Simulation summary

Co6 Ge6 Mg1 [Immm] was studied in r2SCAN, where its reflectance (450 nm) equals 43 %, its reflectance (550 nm) equals 44 %, its reflectance (633 nm) equals 45 % and its reflectance (650 nm) equals 47 %.
B1 In1 Nb2 [R-3m] was studied in r2SCAN, where its states at the Fermi level equals 0.23 per eV per atom.
lithium formate monohydrate (CH3LiO3) was studied in r2SCAN+rVV10, where its distance to the next valence band equals 0.00 eV.
Within r2SCAN, BaRh2AsP [I4mm] is found to have an interband ε2 (3 eV) of 11 and an interband ε2 (5 eV) of 7.2.